Calculated properties

## an isolated pair of neutral C and Ag atoms, lowest electronic state found, spin-unrestricted
scalar-relativistic ωB97M-V results
remark: unlike r2SCAN's
net number of unpaired spins (1 Å apart): 1
net number of unpaired spins (1.1 Å apart): 1

## bare Si0.5Ge0.5(100) in the p(2×2) buckled-dimer reconstruction, Si atom (in H2ISi; bonded to 2 H and I, and to Ge of the surface) of reacted SiH2I2 (split into H2ISi (on Ge and Si) and I (on Si)), surface concentration Γ = 0.82 nm⁻²
r2SCAN ΔSCF on r2SCAN+rVV10 geometries results
remark: not checked against measurements; one random arrangement of the alloy; other products may be lower; less sure, as electrons probably drifted into a level that the hole pulls down
core-level Si 2p3/2 binding-energy shift (relative to Si bonded to 2 H and 2 I in gaseous SiH2I2): -2.15 eV
final-state (screening) part of the Si 2p3/2 shift (relative to Si bonded to 2 H and 2 I in gaseous SiH2I2): -2.17 eV